We ran DFT-r2SCAN on Ba3GeO (space group Pnma) (+3.6% shear strain between [001] and [100]) and found that its mean nearest-neighbour distance is 2.849 Å, its minimum first-shell distance around O is 2.700 Å and its longest O–X distance (X = first-shell neighbor) is 2.790 Å.
When Pd10SeS7 (space group P1) (+2% uniaxial strain along [010], other dimensions held) is calculated with DFT-r2SCAN, the mean nearest-neighbour distance is 2.362 Å, the minimum first-shell distance around Pd is 2.331 Å and the longest Pd–X distance (X = first-shell neighbor) is 2.754 Å.